Ba2CaGa2As4 (C2/m) was studied in r2SCAN + spin-orbit coupling (remark: The undoped crystal's own electrons and holes change the coefficient by 10 μV/K or more up to 10¹⁸ per cm³ at 300 K, up to 10²⁰ at 600 K and up to 10²⁰ at 900 K, and the second set's often at heavier doping and lower temperature too. Those values, of which some even have their sign reversed, hang on the gap, and on giving electrons and holes the same relaxation time. r2SCAN usually makes a gap too narrow. HSE06 gives these bands a gap of 0.52 eV), where its S (undoped, 300 K) equals -186 uV/K, its S (undoped, 600 K) equals -109 uV/K and its S (undoped, 900 K) equals -86 uV/K.
Within HSE06 + spin-orbit coupling, SiTe (Cmc21) is found to have a S (undoped, 600 K) of -372 uV/K and a S (undoped, 900 K) of -252 uV/K.
Within HSE06 + spin-orbit coupling, Hf₂Ni₂GaSb (hafnium nickel gallium antimonide) (I4̄2d) is found to have a thermoelectric power of the undoped crystal parallel to the a axis at 300 K of -413 uV/K, a thermoelectric power of the undoped crystal parallel to the a axis at 600 K of -191 uV/K, a thermoelectric power of the undoped crystal parallel to the a axis at 900 K of -137 uV/K, an undoped c-axis Seebeck coefficient at 300 K of 60 uV/K, an undoped c-axis Seebeck coefficient at 600 K of -116 uV/K and an undoped c-axis Seebeck coefficient at 900 K of -124 uV/K.
HgCdSe2 (Cm) was studied in r2SCAN + spin-orbit coupling (remark: The undoped crystal's own electrons and holes change the coefficient by 10 μV/K or more up to 10¹⁹ per cm³ at 300 K, up to 10¹⁹ at 600 K and up to 10²⁰ at 900 K, and the second set's often at heavier doping and lower temperature too. Those values, of which some even have their sign reversed, hang on the gap, and on giving electrons and holes the same relaxation time. r2SCAN usually makes a gap too narrow. HSE06 gives these bands a gap of 0.54 eV), where its undoped Seebeck coefficient along the third-best conducting direction at 300 K equals -134 uV/K, its undoped Seebeck coefficient along the third-best conducting direction at 600 K equals -99 uV/K and its undoped Seebeck coefficient along the third-best conducting direction at 900 K equals -85 uV/K.
Ag₂CdSiTe₃S (Cm) was studied in HSE06 + spin-orbit coupling, where its S (undoped, 600 K) equals -517 uV/K and its S (undoped, 900 K) equals -352 uV/K.
Cu₂BeGeTe₄ (I4̄) was studied in r2SCAN + spin-orbit coupling (remark: The undoped crystal's own electrons and holes change the coefficient by 10 μV/K or more up to 10¹⁹ per cm³ at 300 K, up to 10²⁰ at 600 K and up to 10²⁰ at 900 K, and the second set's often at heavier doping and lower temperature too. Those values, of which some even have their sign reversed, hang on the gap, and on giving electrons and holes the same relaxation time. r2SCAN usually makes a gap too narrow. HSE06 gives these bands a gap of 0.52 eV), where its thermoelectric power of the undoped crystal parallel to the a axis at 300 K equals -41 uV/K, its thermoelectric power of the undoped crystal parallel to the a axis at 600 K equals -34 uV/K, its thermoelectric power of the undoped crystal parallel to the a axis at 900 K equals -20 uV/K, its undoped c-axis Seebeck coefficient at 300 K equals -32 uV/K, its undoped c-axis Seebeck coefficient at 600 K equals -15 uV/K and its undoped c-axis Seebeck coefficient at 900 K equals 9 uV/K.
HgCdTe₂ (mercury cadmium telluride) (Pmn2₁) was studied in HSE06 + spin-orbit coupling, where its S (undoped, 300 K) equals -620 uV/K, its S (undoped, 600 K) equals -320 uV/K and its S (undoped, 900 K) equals -215 uV/K.
Within r2SCAN + spin-orbit coupling, Ba₅Au₂O₈ (barium gold oxide) (I4/mmm) is found to have a S (undoped, 900 K) of -645 uV/K.
intermetallic BaPb (Cmcm) was studied in HSE06 + spin-orbit coupling, where its undoped c-axis Seebeck coefficient at 300 K equals -7 uV/K, its undoped c-axis Seebeck coefficient at 600 K equals -15 uV/K and its undoped c-axis Seebeck coefficient at 900 K equals -24 uV/K.
Ba₂Cu₂ThS₅ (barium copper thorium sulfide) (C2/m) was studied in HSE06 + spin-orbit coupling, where its S (undoped, 900 K) equals -488 uV/K.
FeRuP4 (P2/m) was studied in HSE06 + spin-orbit coupling, where its undoped Seebeck coefficient along the best-conducting direction at 600 K equals 727 uV/K, its undoped Seebeck coefficient along the best-conducting direction at 900 K equals 590 uV/K, its S (undoped, second-best conducting axis, 600 K) equals 85 uV/K, its S (undoped, second-best conducting axis, 900 K) equals -122 uV/K, its undoped Seebeck coefficient along the third-best conducting direction at 600 K equals 42 uV/K and its undoped Seebeck coefficient along the third-best conducting direction at 900 K equals -84 uV/K.
TlLuTe₂ (thallium lutetium telluride) (R3̄m) was studied in HSE06 + spin-orbit coupling, where its S (undoped, 600 K) equals 207 uV/K and its S (undoped, 900 K) equals 130 uV/K.
Within r2SCAN + spin-orbit coupling, chalcopyrite CuInTe₂ (remark: The undoped crystal's own electrons and holes change the coefficient by 10 μV/K or more up to 10¹⁸ per cm³ at 600 K and up to 10¹⁹ at 900 K, and the second set's often at heavier doping and lower temperature too. Those values, of which some even have their sign reversed, hang on the gap, and on giving electrons and holes the same relaxation time. r2SCAN usually makes a gap too narrow. HSE06 gives these bands a gap of 0.80 eV) is found to have a thermoelectric power of the undoped crystal parallel to the a axis at 300 K of -395 uV/K, a thermoelectric power of the undoped crystal parallel to the a axis at 600 K of -198 uV/K, a thermoelectric power of the undoped crystal parallel to the a axis at 900 K of -151 uV/K, an undoped c-axis Seebeck coefficient at 300 K of -376 uV/K, an undoped c-axis Seebeck coefficient at 600 K of -179 uV/K and an undoped c-axis Seebeck coefficient at 900 K of -109 uV/K.
Within r2SCAN + spin-orbit coupling, BaBi₄O₆Br₂ (I4/mmm) (remark: The undoped crystal's own electrons and holes change the coefficient by 10 μV/K or more up to 10²¹ per cm³ at 300 K, up to 10²¹ at 600 K and up to 10²¹ at 900 K, and the second set's often at heavier doping and lower temperature too. Those values, of which some even have their sign reversed, hang on the overlap, and on giving electrons and holes the same relaxation time. r2SCAN can close a real gap. HSE06 gives these bands a gap of 0.05 eV) is found to have a S (undoped, 300 K) of -2 uV/K, a S (undoped, 600 K) of -9 uV/K and a S (undoped, 900 K) of -16 uV/K.
Within HSE06 + spin-orbit coupling, GaGeAsS (P3m1) is found to have a thermoelectric power of the undoped crystal parallel to the a axis at 900 K of -689 uV/K and an undoped c-axis Seebeck coefficient at 900 K of 347 uV/K.
Ga₂Te₂Se (Cc) was studied in HSE06 + spin-orbit coupling, where its S (undoped, 900 K) equals -309 uV/K.
Within r2SCAN + spin-orbit coupling, Li₄Sr₃Sb₄ (lithium strontium antimonide) (Immm) (remark: The undoped crystal's own electrons and holes change the coefficient by 10 μV/K or more up to 10²⁰ per cm³ at 300 K, up to 10²¹ at 600 K and up to 10²¹ at 900 K, and the second set's often at heavier doping and lower temperature too. Those values, of which some even have their sign reversed, hang on the overlap, and on giving electrons and holes the same relaxation time. r2SCAN can close a real gap. HSE06 gives these bands no gap) is found to have an undoped c-axis Seebeck coefficient at 300 K of 67 uV/K, an undoped c-axis Seebeck coefficient at 600 K of 112 uV/K and an undoped c-axis Seebeck coefficient at 900 K of 141 uV/K.
Ba2Ag2TeSF2 (P4mm) was studied in r2SCAN + spin-orbit coupling, where its thermoelectric power of the undoped crystal parallel to the a axis at 900 K equals -208 uV/K and its undoped c-axis Seebeck coefficient at 900 K equals -1031 uV/K.
Within HSE06 + spin-orbit coupling, Tc2P3 (C2/m) is found to have an undoped Seebeck coefficient along the third-best conducting direction at 300 K of 6 uV/K, an undoped Seebeck coefficient along the third-best conducting direction at 600 K of 11 uV/K and an undoped Seebeck coefficient along the third-best conducting direction at 900 K of 14 uV/K.
Within r2SCAN + spin-orbit coupling, YVO2(SeO3)2 (Aem2) is found to have a thermoelectric power of the undoped crystal parallel to the a axis at 900 K of 380 uV/K, a thermopower S (undoped, b direction, 900 K) of -318 uV/K and an undoped c-axis Seebeck coefficient at 900 K of 921 uV/K.
intermetallic YAuSn (P6₃mc) was studied in HSE06 + spin-orbit coupling, where its S (undoped, 300 K) equals -15 uV/K, its S (undoped, 600 K) equals -20 uV/K and its S (undoped, 900 K) equals -19 uV/K.
AgAuTeSe₃ (P2₁/m) was studied in r2SCAN + spin-orbit coupling (remark: The undoped crystal's own electrons and holes change the coefficient by 10 μV/K or more up to 10¹⁹ per cm³ at 300 K, up to 10²⁰ at 600 K and up to 10²⁰ at 900 K, and the second set's often at heavier doping and lower temperature too. Those values hang on the overlap, and on giving electrons and holes the same relaxation time. r2SCAN can close a real gap. HSE06 gives these bands a gap of 0.28 eV), where its undoped Seebeck coefficient along the third-best conducting direction at 300 K equals 27 uV/K, its undoped Seebeck coefficient along the third-best conducting direction at 600 K equals 44 uV/K and its undoped Seebeck coefficient along the third-best conducting direction at 900 K equals 52 uV/K.
Within r2SCAN + spin-orbit coupling, CuInMo₂O₈ (copper indium molybdenum oxide) (C2/c) (remark: The undoped crystal's own electrons and holes change the coefficient by 10 μV/K or more up to 10¹⁹ per cm³ at 600 K and up to 10²⁰ at 900 K, and the second set's often at heavier doping and lower temperature too. Those values, of which some even have their sign reversed, hang on the gap, and on giving electrons and holes the same relaxation time. r2SCAN usually makes a gap too narrow. HSE06 gives these bands a gap of 1.18 eV) is found to have an undoped Seebeck coefficient along the best-conducting direction at 300 K of 35 uV/K, an undoped Seebeck coefficient along the best-conducting direction at 600 K of -89 uV/K, an undoped Seebeck coefficient along the best-conducting direction at 900 K of -100 uV/K, a S (undoped, second-best conducting axis, 300 K) of -735 uV/K, a S (undoped, second-best conducting axis, 600 K) of -442 uV/K and a S (undoped, second-best conducting axis, 900 K) of -323 uV/K.
Mg8ZnN6 (P63/mcm) was studied in r2SCAN + spin-orbit coupling, where its thermoelectric power of the undoped crystal parallel to the a axis at 900 K equals -561 uV/K and its undoped c-axis Seebeck coefficient at 900 K equals -862 uV/K.
PbS (lead sulfide) (Pnma) was studied in r2SCAN + spin-orbit coupling (remark: The undoped crystal's own electrons and holes change the coefficient by 10 μV/K or more up to 10¹⁸ per cm³ at 900 K, and the second set's often at heavier doping and lower temperature too. Those values hang on the gap, and on giving electrons and holes the same relaxation time. r2SCAN usually makes a gap too narrow. HSE06 gives these bands a gap of 1.31 eV), where its S (undoped, 600 K) equals -66 uV/K and its S (undoped, 900 K) equals -118 uV/K.
SrIn₂P₂ (strontium indium phosphide) (P6₃/mmc) was studied in HSE06 + spin-orbit coupling, where its S (undoped, 600 K) equals -137 uV/K and its S (undoped, 900 K) equals -32 uV/K.
NaCdSb (sodium cadmium antimonide) (Pnma) was studied in r2SCAN + spin-orbit coupling (remark: The undoped crystal's own electrons and holes change the coefficient by 10 μV/K or more up to 10¹⁸ per cm³ at 300 K, up to 10¹⁹ at 600 K and up to 10²⁰ at 900 K, and the second set's often at heavier doping and lower temperature too. Those values, of which some even have their sign reversed, hang on the gap, and on giving electrons and holes the same relaxation time. r2SCAN usually makes a gap too narrow. HSE06 gives these bands a gap of 0.43 eV), where its thermoelectric power of the undoped crystal parallel to the a axis at 300 K equals 513 uV/K, its thermoelectric power of the undoped crystal parallel to the a axis at 600 K equals 316 uV/K, its thermoelectric power of the undoped crystal parallel to the a axis at 900 K equals 208 uV/K, its thermopower S (undoped, b direction, 300 K) equals -400 uV/K, its thermopower S (undoped, b direction, 600 K) equals -260 uV/K and its thermopower S (undoped, b direction, 900 K) equals -202 uV/K.
In₂GeSe₄ (C2/m) was studied in HSE06 + spin-orbit coupling, where its undoped Seebeck coefficient along the best-conducting direction at 300 K equals -201 uV/K, its undoped Seebeck coefficient along the best-conducting direction at 600 K equals -48 uV/K, its undoped Seebeck coefficient along the best-conducting direction at 900 K equals -19 uV/K, its S (undoped, second-best conducting axis, 300 K) equals 151 uV/K, its S (undoped, second-best conducting axis, 600 K) equals 59 uV/K and its S (undoped, second-best conducting axis, 900 K) equals 36 uV/K.
Within r2SCAN + spin-orbit coupling, CuAlZrS4 (Imma) (remark: The undoped crystal's own electrons and holes change the coefficient by 10 μV/K or more up to 10¹⁸ per cm³ at 300 K, up to 10¹⁹ at 600 K and up to 10²⁰ at 900 K, and the second set's often at heavier doping and lower temperature too. Those values, of which some even have their sign reversed, hang on the gap, and on giving electrons and holes the same relaxation time. r2SCAN usually makes a gap too narrow. HSE06 gives these bands a gap of 0.86 eV) is found to have a S (undoped, 300 K) of -171 uV/K, a S (undoped, 600 K) of -66 uV/K and a S (undoped, 900 K) of -46 uV/K.
Within HSE06 + spin-orbit coupling, In₄GeS₃ (I4/mmm) is found to have a thermoelectric power of the undoped crystal parallel to the a axis at 300 K of -1 uV/K, a thermoelectric power of the undoped crystal parallel to the a axis at 600 K of -3 uV/K, a thermoelectric power of the undoped crystal parallel to the a axis at 900 K of -4 uV/K, an undoped c-axis Seebeck coefficient at 300 K of -6 uV/K, an undoped c-axis Seebeck coefficient at 600 K of -13 uV/K and an undoped c-axis Seebeck coefficient at 900 K of -19 uV/K.
Within HSE06 + spin-orbit coupling, Rb₂HgSnTe₄ (rubidium mercury tin telluride) (I4̄2m) is found to have a thermoelectric power of the undoped crystal parallel to the a axis at 600 K of -511 uV/K, a thermoelectric power of the undoped crystal parallel to the a axis at 900 K of -359 uV/K, an undoped c-axis Seebeck coefficient at 600 K of -429 uV/K and an undoped c-axis Seebeck coefficient at 900 K of -280 uV/K.
AgCuHgSiSe4 (I-4) was studied in r2SCAN + spin-orbit coupling (remark: The undoped crystal's own electrons and holes change the coefficient by 10 μV/K or more up to 10¹⁸ per cm³ at 300 K, up to 10¹⁹ at 600 K and up to 10²⁰ at 900 K, and the second set's often at heavier doping and lower temperature too. Those values, of which some even have their sign reversed, hang on the gap, and on giving electrons and holes the same relaxation time. r2SCAN usually makes a gap too narrow. HSE06 gives these bands a gap of 0.80 eV), where its S (undoped, 300 K) equals -204 uV/K, its S (undoped, 600 K) equals -110 uV/K and its S (undoped, 900 K) equals -101 uV/K.